Ti substituting for Si at the coincidence interface of C54 TiSi2(001) with N-terminated TiN(111), one antisite atom per 1.38 nm², matched at 7:19 surface cells, rotated by 4.2°, TiN strained by -3.1% and -3.6%, with a the shortest axis and c the longest by RPBE (remark: the same calculation in r2SCAN missed its lab check; an idealized interface, with no sites tried inside the TiN; the fracture surfaces are metastable; the host has moments that may be an artifact; the conductor would break within itself first) => Rice–Wang change in the work of separation per antisite atom on the TiN fracture surface (negative if embrittling) -1.46 eV